DFT results

Compound  Case  Method  Remark  Shortest Ru(adsorbate)-Mo(surface) bond length [angstrom]
(2,4-dimethylpentadienyl)(ethylcyclopentadienyl)ruthenium adsorbed on bare β-Mo2N(001)  molecularly adsorbed at 0.69 per nm²  rev-vdW-DF2  partly dissociated, with a bond stretched by over 18%; the surface is metastable, as it has a lower form  2.79